## CaSn3O4, sheet, +1% biaxial strain in its plane
DFT (PBE) results
mean distance to the nearest neighbour: 2.197 Å
height between the outermost atoms: 2.207 Å
shortest distance from O to its first shell of neighbours: 2.125 Å
longest distance from O to its first shell of neighbours: 2.346 Å

## Zr4Al3 [P6/mmm, hexagonal], under biaxial strain of +1.2% in the (0001) plane
DFT (PBE) results
density of states within about 0.2 eV of the Fermi level: 0.504 states/eV per atom
energy relative to the unstrained cell: 3.672 meV/atom
mean in-plane stress, positive in tension: 2.654 GPa